Calculated properties

At the GGA-PBEsol level, the (100) surface of YNi2Si2 [I4/mmm] (slab thickness = 3.9 Å) shows an average nearest-neighbor distance ⟨dNN⟩ of 2.334 Å, a separation of the film's two opposite outermost atomic planes of 2.366 Å and a shortest interatomic contact of 2.248 Å.

According to PBE+D3(BJ), an ultrathin sheet of 4H-SnS2 (3-layer-thick film) has an average nearest-neighbor distance ⟨dNN⟩ of 2.584 Å, a geometric thickness (center to center of the outermost atoms) of 14.65 Å and a mean layer spacing of 5.843 Å.

At the r²SCAN level, the (110) surface of chalcopyrite BeSiAs2 (slab thickness = 11.3 Å) shows an average nearest-neighbor distance ⟨dNN⟩ of 2.263 Å, a separation of the film's two opposite outermost atomic planes of 9.961 Å and a shortest interatomic contact of 2.202 Å.

At the r²SCAN level, the (11-20) surface of MgZnSSe [P3m1] (slab thickness = 4.0 Å) shows an average nearest-neighbor distance ⟨dNN⟩ of 2.336 Å, a separation of the film's two opposite outermost atomic planes of 2.649 Å and a shortest interatomic contact of 2.254 Å.

At the r²SCAN level, the (010) surface of Nb2O5 [Pmmn] (6.4 Å film) shows an average nearest-neighbor distance ⟨dNN⟩ of 1.863 Å, a separation of the film's two opposite outermost atomic planes of 4.600 Å and a shortest interatomic contact of 1.805 Å.

According to GGA-PBE, the (11-20) surface of MgPtO2 [R-3m] (5.9 Å film) has an average nearest-neighbor distance ⟨dNN⟩ of 1.950 Å, a separation of the film's two opposite outermost atomic planes of 4.592 Å and a shortest interatomic contact of 1.911 Å.

At the GGA-PBEsol level, the (010) surface of CoNiGeSi [Pmc21] (5.8 Å film) shows an average nearest-neighbor distance ⟨dNN⟩ of 2.247 Å, a separation of the film's two opposite outermost atomic planes of 4.495 Å and a shortest interatomic contact of 2.214 Å.

According to r2SCAN+D3(BJ), an ultrathin sheet of AgP2BiSe6 [R-3] (layer count 1) has an average nearest-neighbor distance ⟨dNN⟩ of 2.328 Å, a geometric thickness (center to center of the outermost atoms) of 3.587 Å and a cell parameter a of 6.666 Å.

According to GGA-PBE, the (10-11) surface of mitrofanovite Pt3Te4 [R-3m] (6.9 Å film) has an average nearest-neighbor distance ⟨dNN⟩ of 2.620 Å, a separation of the film's two opposite outermost atomic planes of 6.039 Å and a shortest interatomic contact of 2.577 Å.

According to GGA-PBEsol, the (100) surface of Th2S3-type Ti2O3 (slab thickness = 7.8 Å) has an average nearest-neighbor distance ⟨dNN⟩ of 1.979 Å, a separation of the film's two opposite outermost atomic planes of 7.511 Å and a shortest interatomic contact of 1.839 Å.

At the GGA-PBE level, a thin (111)-oriented layer of Fe3Pt (thickness ≈ 9 Å, Os substituted for the outermost Fe) shows an average nearest-neighbor distance ⟨dNN⟩ of 2.568 Å, a geometric thickness (center to center of the outermost atoms) of 6.837 Å and a separation between a replacement atom and the closest atom in the rest of the thin film of 2.545 Å.

At the r2SCAN+D3(BJ) level, an ultrathin sheet of ordered ThSe0.5S2.5 [Pm] (2-layer-thick film) shows an average nearest-neighbor distance ⟨dNN⟩ of 2.507 Å, a geometric thickness (center to center of the outermost atoms) of 15.72 Å and a mean layer spacing of 9.301 Å.

According to GGA-PBEsol, the (110) surface of CdO [F-43m] (slab thickness = 9.0 Å) has an average nearest-neighbor distance ⟨dNN⟩ of 2.141 Å, a separation of the film's two opposite outermost atomic planes of 7.213 Å and a shortest interatomic contact of 2.075 Å.

According to GGA-PBEsol, the (110) surface of PtNiSi [F-43m] (slab thickness = 5.8 Å) has an average nearest-neighbor distance ⟨dNN⟩ of 2.332 Å, a separation of the film's two opposite outermost atomic planes of 3.899 Å and a shortest interatomic contact of 2.307 Å.

According to GGA-PBE, a thin (11-20)-oriented layer of LaCuO2 (thickness ≈ 8 Å, Y substituted for the outermost La) has an average nearest-neighbor distance ⟨dNN⟩ of 1.926 Å, a geometric thickness (center to center of the outermost atoms) of 5.482 Å and a separation between a replacement atom and the closest atom in the rest of the thin film of 2.135 Å.

According to GGA-PBE, a thin (110)-oriented layer of ordered Ta0.5Nb0.5Tc (thickness ≈ 9 Å, Ti substituted for the outermost Ta) has an average nearest-neighbor distance ⟨dNN⟩ of 2.652 Å, a geometric thickness (center to center of the outermost atoms) of 6.591 Å and a separation between a replacement atom and the closest atom in the rest of the thin film of 2.682 Å.

At the GGA-PBEsol level, the (100) surface of GeO2 [P4_32_12] (slab thickness = 10.0 Å) shows an average nearest-neighbor distance ⟨dNN⟩ of 1.770 Å, a separation of the film's two opposite outermost atomic planes of 7.253 Å and a shortest interatomic contact of 1.757 Å.

According to GGA-PBEsol, the (111) surface of Au (slab thickness = 21.2 Å) has an average nearest-neighbor distance ⟨dNN⟩ of 2.900 Å, a separation of the film's two opposite outermost atomic planes of 19.00 Å and a shortest interatomic contact of 2.898 Å.

According to GGA-PBE, the (11-20) surface of NbMoN2 [P-6m2] (slab thickness = 7.4 Å) has an average nearest-neighbor distance ⟨dNN⟩ of 2.091 Å, a separation of the film's two opposite outermost atomic planes of 5.905 Å and a shortest interatomic contact of 2.022 Å.

At the GGA-PBE level, the (11-20) surface of ordered PbS0.5Se0.5 [R-3m] (slab thickness = 8.6 Å) shows an average nearest-neighbor distance ⟨dNN⟩ of 2.789 Å, a separation of the film's two opposite outermost atomic planes of 6.485 Å and a shortest interatomic contact of 2.750 Å.

According to GGA-PBEsol, the (010) surface of ZrSi3O8 [Cmmm] (slab thickness = 9.5 Å) has an average nearest-neighbor distance ⟨dNN⟩ of 1.775 Å, a separation of the film's two opposite outermost atomic planes of 8.567 Å and a shortest interatomic contact of 1.675 Å.

At the GGA-PBEsol level, the (11-20) surface of ordered Cd0.2Zn0.8S [R3m] (slab thickness = 5.8 Å) shows an average nearest-neighbor distance ⟨dNN⟩ of 2.288 Å, a separation of the film's two opposite outermost atomic planes of 4.443 Å and a shortest interatomic contact of 2.238 Å.

According to GGA-PBEsol, the (10-10) surface of Ru (slab thickness = 9.3 Å) has an average nearest-neighbor distance ⟨dNN⟩ of 2.594 Å, a separation of the film's two opposite outermost atomic planes of 7.522 Å and a shortest interatomic contact of 2.577 Å.

At the GGA-PBE level, the (11-20) surface of Ge3C [P-6m2] (slab thickness = 9.1 Å) shows an average nearest-neighbor distance ⟨dNN⟩ of 2.118 Å, a separation of the film's two opposite outermost atomic planes of 8.863 Å and a shortest interatomic contact of 1.355 Å.

At the LDA level, the (11-20) surface of SrAgAs [P6_3/mmc] (slab thickness = 6.7 Å) shows an average nearest-neighbor distance ⟨dNN⟩ of 2.712 Å, a separation of the film's two opposite outermost atomic planes of 4.750 Å and a shortest interatomic contact of 2.498 Å.

At the GGA-PBE level, the (001) surface of RuNi2Si6 [Immm] (slab thickness = 17.5 Å) shows an average nearest-neighbor distance ⟨dNN⟩ of 2.359 Å, a separation of the film's two opposite outermost atomic planes of 15.69 Å and a shortest interatomic contact of 2.344 Å.

According to GGA-PBE, the (11-20) surface of VN [P6_3/mmc] (slab thickness = 5.5 Å) has an average nearest-neighbor distance ⟨dNN⟩ of 1.924 Å, a separation of the film's two opposite outermost atomic planes of 3.990 Å and a shortest interatomic contact of 1.891 Å.

According to GGA-PBE, the (11-20) surface of Li2TaNbO6 [R-3] (slab thickness = 7.8 Å) (remark: doubtful: the cell's symmetry or starting geometry may have kept it from a lower structure) has an average nearest-neighbor distance ⟨dNN⟩ of 1.909 Å, a separation of the film's two opposite outermost atomic planes of 7.153 Å and a shortest interatomic contact of 1.778 Å.

At the GGA-PBE level, the (11-20) surface of CdBeSeTe [P3m1] (slab thickness = 10.4 Å) shows an average nearest-neighbor distance ⟨dNN⟩ of 2.367 Å, a separation of the film's two opposite outermost atomic planes of 8.873 Å and a shortest interatomic contact of 2.139 Å.

According to GGA-PBE, the (001) surface of α-MnS (slab thickness = 5.1 Å) (remark: not the ground state) has an average nearest-neighbor distance ⟨dNN⟩ of 2.525 Å, a separation of the film's two opposite outermost atomic planes of 2.815 Å and a shortest interatomic contact of 2.525 Å.

At the GGA-PBEsol level, the (100) surface of theta-Al2O3 [C2/m] (11.5 Å film) shows an average nearest-neighbor distance ⟨dNN⟩ of 1.792 Å, a separation of the film's two opposite outermost atomic planes of 9.631 Å and a shortest interatomic contact of 1.756 Å.

At the GGA-PBEsol level, the (111) surface of IrSn2 [Fm-3m] (slab thickness = 11.0 Å) shows an average nearest-neighbor distance ⟨dNN⟩ of 2.732 Å, a separation of the film's two opposite outermost atomic planes of 9.198 Å and a shortest interatomic contact of 2.708 Å.